First-principles data

O-precovered Ru(0001) (0.25 ML, hcp sites, 2×2), C atom (in C4F5; bonded to 2 F and C, and to Ru of the surface) of reacted hexafluorobutadiene (split into F (on Ru) and C4F5 (on O and Ru)), coverage 0.99 per nm²; RPBE ΔSCF on r2SCAN+rVV10 geometries (remark: not checked against measurements; other products may be lower); core-level C 1s binding-energy shift (relative to C bonded to 2 F and C in gaseous C4F6, after adding the adsorbate-free surface's work function) -3.63 eV
free pair of neutral silver and iridium atoms, lowest electronic state found, head-on collision, by centre-of-mass energy; scalar-relativistic LDA (remark: not checked against measurements); distance of closest approach (at 300 eV) 0.972 Å; distance of closest approach (at 1000 eV) 0.739 Å; distance of closest approach (at 3000 eV) 0.544 Å
W (110), bare, H2 adsorbed on a full inhibitor layer of hexafluoroacetylacetone (enol) (bound by Hhfac → C5HO2F6* + ½ H2; 2.0 per nm²), 1.48 nm² cell; transition-state theory on optB88-vdW//r2SCAN+rVV10 (remark: r2SCAN+rVV10 missed its lab check on layers' densities and losses; the adsorbed molecule has a nearly broken bond); Arrhenius activation energy of molecular desorption (250 °C) 0.38 eV; log10 of the rate constant of molecular desorption in s⁻¹ (150 °C) 10.6; log10 of the rate constant of molecular desorption in s⁻¹ (250 °C) 11.5; log10 of the rate constant of molecular desorption in s⁻¹ (350 °C) 12.1; log10 of the rate constant of molecular desorption in s⁻¹ (450 °C) 12.5
α-cristobalite SiO2(101) with 4.9 single silanols per nm², O atom (in a molecule with no bond to the surface; bonded to C and Si; accepting an H bond from O) of intact adsorbed SiMe3(OMe), coverage 0.61 per nm²; PBEsol ΔSCF on r2SCAN+rVV10 geometries (remark: not checked against measurements); core-level O 1s binding-energy shift (relative to O bonded to C and Si in gaseous SiMe3(OMe)) 0.42 eV
an isolated pair of neutral Kr and In atoms, lowest electronic state found, head-on collision, by centre-of-mass energy; scalar-relativistic r2SCAN (remark: not checked against measurements); distance of closest approach (at 1 eV) 2.486 Å; distance of closest approach (at 3 eV) 2.172 Å; distance of closest approach (at 10 eV) 1.820 Å; distance of closest approach (at 30 eV) 1.507 Å; distance of closest approach (at 100 eV) 1.181 Å; distance of closest approach (at 300 eV) 0.923 Å
bare W(110) versus amorphous SiO2 with 4.1 OH per nm², initial uptake of methoxo(methyl)bis(methylcyclopentadienyl)hafnium after the inhibitor trimethoxy(propyl)silane (100 Pa; a layer with a one-molecule gap in each cell wherever it stays), precursor at 10 Pa; transition-state theory on optB88-vdW//r2SCAN+rVV10 (no better than guessing on published processes) (remark: r2SCAN+rVV10 missed its lab check on sticking probabilities; first steps on ideal surfaces, not a film's selectivity; one patch of a glass that a learned potential made; the limits are for a further step that takes 1 s or no time; the reference surface relaxed to a lower form; the slab has a lower form; this approach missed its lab check on selectivity); lower limit of log10 of the uptake rate on W(110) over that on SiO2 (150 °C) -4.6; upper limit of log10 of the uptake rate on W(110) over that on SiO2 (150 °C) 0.0
wurtzite AlN with Mg on 16.7% of the cation sites and Zr on 16.7% of the cation sites, (0001) film at +2% biaxial strain, one quasi-random Al32Mg8Zr8N48 cell, single domain; GGA-PBEsol (remark: not checked against measurements); elastic constant C11 271 GPa; elastic constant C12 124 GPa; elastic constant C13 119 GPa; elastic constant C33 159 GPa; elastic constant C44 103 GPa
PtCl2(ad) + H(ad) → PtCl(ad) + HCl(ad) on PtSi(011) (Si termination, b < a < c); harmonic transition-state theory on rev-vdW-DF2 (remark: this method missed its lab check on barriers; the saddle is only one stage's, and another may be higher; DFT didn't follow the whole path); log10 of the forward rate constant in s⁻¹ (200 °C, per site at unit coverages) -2.5; log10 of the forward rate constant in s⁻¹ (300 °C, per site at unit coverages) 0.4; log10 of the forward rate constant in s⁻¹ (400 °C, per site at unit coverages) 2.3; log10 of the backward rate constant in s⁻¹ (300 °C, per site at unit coverages) 10.4
amorphous In-Ga-Zn oxide (In:Ga:Zn = 1:3:2), O atom (bonded to 1 In, 1 Ga and 1 Zn; 2.45 Å from the defect) at interstitial H (charge -1; as H on metal; nearest metals Zn at 1.6 Å, In at 2.1 Å, Ga at 2.4 Å, Ga at 3.1 Å and Ga at 3.2 Å); HSE06 on r2SCAN geometries (remark: such values missed their lab check; a learned potential made the glass; usually not the lowest form at this charge; includes a lasting rearrangement of the glass); quadrupole coupling C_Q of ¹⁷O 5.90 MHz
monoclinic HfO2(010) sandwiched between TiN(001) electrodes, O atom (bonded to 3 Hf at 2.06 to 2.16 Å; 4.4 Å into the monoclinic HfO2(010) from the electrode's outer plane) in a stack; PBEsol ΔSCF on r2SCAN geometries (remark: atoms' shifts narrowly missed their lab check; one small model of the interface; the stack has a lower, rebuilt form; the shift's zero is unsure by a few tenths of an eV); core-level O 1s binding-energy shift (relative to the mean line 3 to 5.5 Å from the metal in the monoclinic HfO2(010)) 0.10 eV; initial-state part of the O 1s shift (relative to the mean line 3 to 5.5 Å from the metal in the monoclinic HfO2(010)) 0.02 eV; final-state (screening) part of the O 1s shift (relative to the mean line 3 to 5.5 Å from the metal in the monoclinic HfO2(010)) 0.08 eV
free-standing (111) slab of nonpolar orthorhombic (Pbcn) HfO2 with 5 cation layers, indexed on a 4.9 × 5.7 × 5.2 Å cell, bare; one-shot HSE06 on r2SCAN+rVV10 orbitals and geometries (remark: this method missed its lab check; the k-mesh can miss a band edge); ionisation energy (from the bulk band edge, mean of both faces) 8.60 eV
rhenium atom replacing molybdenum in a free-standing 2H-MoS2 monolayer; rev-vdW-DF2 (remark: depends on the cell's size; not checked against measurements); formation energy when neutral (from hcp Re and bcc Mo) 1.92 eV
gas-phase dissociative ionization e⁻ + LaCl2(OiPr) → LaCl2⁺ + OiPr + 2 e⁻; r2SCAN-D4//ωB97X-D3(BJ) (remark: not checked against measurements); thermochemical threshold energy at 0 K 10.75 eV
alpha-Ga2O3 in R-3c, boron substituting for gallium, neutral, B relaxed off the site, 1e20 defects/cm³; r2SCAN + T-matrix and Boltzmann transport (remark: this method missed its lab check; the change in the bonds probably reaches beyond the atoms calculated); mean phonon-defect scattering rate from the force-constant change alone (1.5 THz) 2.4 ns⁻¹; mean phonon-defect scattering rate from the force-constant change alone (2 THz) 9.1 ns⁻¹; mean phonon-defect scattering rate from the force-constant change alone (3 THz) 110 ns⁻¹; mean phonon-defect scattering rate from the force-constant change alone (4 THz) 110 ns⁻¹; mean phonon-defect scattering rate from the force-constant change alone (6 THz) 120 ns⁻¹; mean phonon-defect scattering rate from the force-constant change alone (8 THz) 150 ns⁻¹
gas-phase reaction BMe2(NiPr2) → BMe2(NHiPr) + propene; PBE0-D3(BJ); magnitude of the transition state's imaginary frequency 2273 cm-1; C-H distance in the transition state (breaking bond) 1.373 Å; N-C distance in the transition state (breaking bond) 2.074 Å; N-H distance in the transition state (forming bond) 1.390 Å
reduced-density amorphous InGaZnO4 (ρ = 5.53 g cm⁻³), Ga atom (bonded to 4 O; 3.36 Å from the defect) at interstitial H (charge +1; as a hydroxyl; nearest metals Zn at 2.4 Å, Zn at 2.5 Å, Zn at 2.7 Å, In at 3.1 Å and Ga at 3.4 Å); r2SCAN meta-GGA (remark: such values missed their lab check; a learned potential made the glass; includes a lasting rearrangement of the glass); quadrupole coupling C_Q of ⁷¹Ga -19.4 MHz; field-gradient asymmetry η 0.22